Calculations on TiRuIrAl [F-43m] with DFT (r2SCAN) yield an energy of formation of -1.09 eV/atom.

Calculations on Al2W3(PO4)2S6 [P321] with r2SCAN+rVV10 yield a bulk modulus of 61 GPa.